According to r2SCAN+rVV10, orthorhombic GeSe has a crystallographic density D_x of 5.32 g cm⁻³, a formation energy ΔE_cp relative to the most competing phases of 31 meV atom⁻¹ and a cohesive energy of 3.58 eV atom⁻¹. As measured, GeSe (Pnma) has a density of 5.52 g/cm³ (orthorhombic) and a cohesive energy of 642 kJ/mol (heats of formation). According to r2SCAN+rVV10, monoclinic CrScN₂ (space group C2/c) has a volume of 10.0 Å^3/atom. According to DFT (r2SCAN), monoclinic ScMnO₃ (space group Cc) has a crystallographic density D_x of 4.53 g cm⁻³ and a cohesive energy of 6.07 eV atom⁻¹. Experiment gives ScMnO3 (hexagonal, LuMnO3 type, P63cm) a density of 4.48 g/cm³ (X-ray). At the DFT (r2SCAN) level, monoclinic PbCaNa₂O₄ (space group P2/c) (species: H2O) shows an exothermicity of the H₂O uptake reaction of 1.16 eV per molecule and a relative mass taken up as H₂O in the first step of 5.0 %. At the DFT (r2SCAN) level, orthorhombic SbSI (space group Pnma) shows a crystallographic density D_x of 4.47 g cm⁻³, a formation energy ΔE_cp relative to the most competing phases of 20 meV atom⁻¹ and a cohesive energy of 2.60 eV atom⁻¹. Experiment gives it a density of 5.33 g/cm³ (308 K, X-ray). At the r2SCAN+rVV10 level, monoclinic MnKHO (space group Cc) shows a calculated smallest direct band-gap energy E_g,dir of 2.07 eV. At the DFT (r2SCAN) level, Na4Sr2O(PO4)2 (space group I4/mmm) shows a crystallographic density D_x of 3.22 g cm⁻³, a formation energy ΔE_cp relative to the most competing phases of 62 meV atom⁻¹ and a cohesive energy of 4.95 eV atom⁻¹. According to DFT (r2SCAN), orthorhombic Cu₅LaP₃ (space group Cmcm) has a volume of 14.9 Å^3/atom. According to DFT (r2SCAN), tetragonal ZnRh₅Sc₂B₂ (space group P4/mmm) has a crystallographic density D_x of 8.33 g cm⁻³, a formation energy ΔE_cp relative to the most competing phases of 104 meV atom⁻¹, a cohesive energy of 5.58 eV atom⁻¹ and a DOS(E_F) of 0.35 per eV per atom. According to DFT (r2SCAN), Rb2Na9LiO6 (space group P-4m2) has a calculated energy band gap of 2.50 eV. At the DFT (r2SCAN) level, Mg3Cd3Bi4 (space group P3m1) shows a net spin moment of 0.00 μ_B/atom. According to r2SCAN+rVV10, orthorhombic Cd₇Cs₂Te₈ (space group C222) has a volume of 35.4 Å^3/atom. According to DFT (r2SCAN), hexagonal OsMo₃Hf₂ (space group P6₃/mmc) has a volume of 17.5 Å^3/atom. At the DFT (r2SCAN) level, orthorhombic AlTlSiO₄ (space group Pnma) shows a calculated smallest direct band-gap energy E_g,dir of 3.99 eV. At the derived from G₀W₀@HSE06 level, orthorhombic AuCsSe (space group Cmcm) shows an E_g(G0W0) − E_g(HSE06) of 0.94 eV. According to r2SCAN+rVV10, hexagonal HfCo₂Si (space group P6₃/mmc) has a site magnetic moment (max.) of 0.74 μB, a saturation magnetic polarisation J_s of 0.00 T and a magnitude of the spin polarisation P at the Fermi energy of 0.0 %.